{"formula": "amorphous Zn2SiO4", "case": "reaction Si-O + HF → Si-F + H-O of one molecule with one Si-O bond, at one 1.64 Å bond picked for a low transition state, with the attacked Si bonded to 4 O, and the leaving O to 1 Si and 2 Zn at angles of 108° and 125° to the bond", "xc": "r2SCAN+rVV10", "remark": "this method missed its lab check on reaction energies; a learned potential made the glass; other bonds change too; the search is unsure in glasses with a metal; includes a lasting rearrangement of the glass", "free energy of reaction (each gas at 1 bar, 25 °C) [eV]": -0.06, "free energy of reaction (each gas at 1 bar, 400 °C) [eV]": 0.52, "free energy of reaction (each gas at 1 bar, 900 °C) [eV]": 1.27}
{"formula": "Si4O5N2 in non-crystalline form", "case": "reaction Si-N + HF → Si-F + H-N of one molecule with one Si-N bond, scission of one 1.62 Å bond chosen for its low-lying transition state, with 3 N and 1 O around the attacked silicon and 2 Si subtending 142° at the leaving nitrogen", "xc": "r2SCAN+rVV10", "remark": "this method missed its lab check on reaction energies; a learned potential made the glass; the attacked bond doesn't fully break", "free energy of reaction (each gas at 1 bar, 25 °C) [eV]": -1.52, "free energy of reaction (each gas at 1 bar, 400 °C) [eV]": -0.92, "free energy of reaction (each gas at 1 bar, 900 °C) [eV]": -0.14}
{"formula": "Si52N56H16 supercell representing Si-rich amorphous SiN:H with 13 at% H", "case": "reaction Si-Si + HF → Si-F + H-Si of one molecule with one Si-Si bond, one typical site, d(Si–Si) = 2.41 Å, attacked Si coordination 1 H + 2 N + 1 Si, leaving Si coordination 3 N + 1 Si, angles to the bond at the leaving atom 107°, 110°, 111°", "xc": "r2SCAN+rVV10", "remark": "this method missed its lab check on reaction energies; the glass is a bond-switching model", "free energy of reaction (each gas at 1 bar, 25 °C) [eV]": -0.52, "free energy of reaction (each gas at 1 bar, 400 °C) [eV]": 0.08, "free energy of reaction (each gas at 1 bar, 900 °C) [eV]": 0.85}
{"formula": "Si36N22C28H54 model of a-SiCN:H at 39 at% H", "case": "reaction Si-H + H2 → Si-H + H2 of one molecule with one Si-H bond, reaction at Si having 1 Si–H, 1 Si–N and 2 Si–C bonds, cleaving a representative 1.49 Å bond to H that is coordinated to 1 Si", "xc": "r2SCAN+rVV10", "remark": "this method missed its lab check on reaction energies; the glass is a bond-switching model; an exchange, so it measures only a rearrangement of the glass", "free energy of reaction (each gas at 1 bar, with the by-product removed to the gas, 25 °C) [eV]": 0.00, "free energy of reaction (each gas at 1 bar, with the by-product removed to the gas, 400 °C) [eV]": 0.00, "free energy of reaction (each gas at 1 bar, with the by-product removed to the gas, 900 °C) [eV]": 0.00}
{"formula": "a-SiC:H with 42 at.% H (modeled as Si40C44H60)", "case": "reaction Si-H + HCl → Si-Cl + H2 of one molecule with one Si-H bond, one 1.49 Å bond chosen for a low-energy saddle point, first coordination shell 1 H + 3 C around the attacked Si and 1 Si around the leaving H", "xc": "r2SCAN+rVV10", "remark": "this method missed its lab check on reaction energies; the glass is a bond-switching model", "free energy of reaction (each gas at 1 bar, with the by-product removed to the gas, 25 °C) [eV]": -0.83, "free energy of reaction (each gas at 1 bar, with the by-product removed to the gas, 400 °C) [eV]": -0.75, "free energy of reaction (each gas at 1 bar, with the by-product removed to the gas, 900 °C) [eV]": -0.67}
{"formula": "Hf2Si2O5N2 in non-crystalline form", "case": "reaction Si-N + HF → Si-F + H-N of one molecule with one Si-N bond, at one 1.71 Å bond picked for a low transition state, with the attacked Si bonded to 1 O and 3 N, and the leaving N to 1 Si and 2 Hf at angles of 122° and 130° to the bond", "xc": "r2SCAN+rVV10", "remark": "this method missed its lab check on reaction energies; a learned potential made the glass; the search is unsure in glasses with a metal; the molecule splits at another bond first; the attacked bond doesn't fully break", "free energy of reaction (each gas at 1 bar, 25 °C) [eV]": -0.58, "free energy of reaction (each gas at 1 bar, 400 °C) [eV]": 0.00, "free energy of reaction (each gas at 1 bar, 900 °C) [eV]": 0.75}
{"formula": "a-SiOCN (11 at.% H, Si40O40N18C10H14 supercell)", "case": "reaction Si-N + HCl → Si-Cl + H-N of one molecule with one Si-N bond, at one Si–N bond (1.69 Å) chosen for its low-lying transition state, where the attacked Si has 2 O and 2 N neighbors and the leaving N has 1 H and 2 Si, at 117° and 135° to the bond", "xc": "r2SCAN+rVV10", "remark": "this method missed its lab check on reaction energies; the glass is a bond-switching model; the attacked bond doesn't fully break", "free energy of reaction (each gas at 1 bar, 25 °C) [eV]": 0.12, "free energy of reaction (each gas at 1 bar, 400 °C) [eV]": 0.71, "free energy of reaction (each gas at 1 bar, 900 °C) [eV]": 1.47}
{"formula": "glassy phosphosilicate network of composition Si32P4O74 with 0.125 P atoms per Si", "case": "reaction Si-O + H2O → Si-OH + H-O of one molecule with one Si-O bond, one scissile bond of 1.63 Å selected for a low-lying transition state, with 4 O around the target Si and 2 Si around the leaving O, whose other bond is at 126° to it", "xc": "r2SCAN+rVV10", "remark": "this method missed its lab check on reaction energies; the glass is a bond-switching model", "free energy of reaction (each gas at 1 bar, 25 °C) [eV]": 0.02, "free energy of reaction (each gas at 1 bar, 400 °C) [eV]": 0.63, "free energy of reaction (each gas at 1 bar, 900 °C) [eV]": 1.41}
{"formula": "amorphous Si44O66 (SiOₓ, x = 1.5)", "case": "reaction Si-Si + HF → Si-F + H-Si of one molecule with one Si-Si bond, one bond selected for low TS energy, r = 2.33 Å, CN(attacked Si) = 2 O + 2 Si, CN(leaving Si) = 2 O + 2 Si, angles to the bond at the leaving atom 101°, 111° and 122°", "xc": "r2SCAN+rVV10", "remark": "this method missed its lab check on reaction energies; the glass is a bond-switching model", "free energy of reaction (each gas at 1 bar, 25 °C) [eV]": -0.50, "free energy of reaction (each gas at 1 bar, 400 °C) [eV]": 0.08, "free energy of reaction (each gas at 1 bar, 900 °C) [eV]": 0.84}
{"formula": "FSG (SiOF) with 7 at.% F (modeled as Si36F8O68)", "case": "reaction Si-F + H2O → Si-OH + HF of one molecule with one Si-F bond, for a single 1.58 Å bond judged typical, the attacked silicon binding fluorine at 1.58 Å and three oxygen atoms at 1.60, 1.60 and 1.63 Å, the leaving fluorine binding 1 Si", "xc": "r2SCAN+rVV10", "remark": "this method missed its lab check on reaction energies; the glass is a bond-switching model", "free energy of reaction (each gas at 1 bar, with the by-product removed to the gas, 25 °C) [eV]": 0.32, "free energy of reaction (each gas at 1 bar, with the by-product removed to the gas, 400 °C) [eV]": 0.34, "free energy of reaction (each gas at 1 bar, with the by-product removed to the gas, 900 °C) [eV]": 0.36}
{"formula": "amorphous CaMgSi2O6", "case": "reaction Si-O + H2O → Si-OH + H-O of one molecule with one Si-O bond, at one 1.91 Å bond picked for a low product, with the attacked Si bonded to 5 O, and the leaving O to 2 Si and 1 Mg at angles of 93° and 138° to the bond", "xc": "r2SCAN+rVV10", "remark": "this method missed its lab check on reaction energies; a learned potential made the glass; other bonds change too; the search is unsure in glasses with a metal", "free energy of reaction (each gas at 1 bar, 25 °C) [eV]": -0.52, "free energy of reaction (each gas at 1 bar, 400 °C) [eV]": 0.15, "free energy of reaction (each gas at 1 bar, 900 °C) [eV]": 1.01}
{"formula": "porous organosilicate glass (SiCOH) with a CH3:Si ratio of 2:3 (Si27C18O45H54 model)", "case": "reaction Si-O + HBr → Si-Br + H-O of one molecule with one Si-O bond, scission of one 1.64 Å bond chosen for its low-lying transition state, with 3 O and 1 C around the attacked silicon and 2 Si subtending 128° at the leaving oxygen", "xc": "r2SCAN+rVV10", "remark": "this method missed its lab check on reaction energies; the glass is a bond-switching model", "free energy of reaction (each gas at 1 bar, 25 °C) [eV]": 0.37, "free energy of reaction (each gas at 1 bar, 400 °C) [eV]": 0.90, "free energy of reaction (each gas at 1 bar, 900 °C) [eV]": 1.55}